Calculated properties

According to r²SCAN, orthorhombic AcPd$_{2}$Pb (Pmma) has a theoretical bandgap energy of 0.0 eV. According to r²SCAN, tetragonal Ti$_{8}$ON$_{4}$ (P$\bar{4}$m2) has an E$_{surf}$ for the lowest-energy termination of the most easily formed face of 1.48 J m⁻² and a WF of the most easily formed facet in its most stable termination of 2.88 eV.